| Crystal | Symmetry | Functional | r2SCAN+SOC band gap [eV] |
|---|---|---|---|
| Li3Y3HfSe8 | R-3m | r²SCAN + SOC | 1.57 |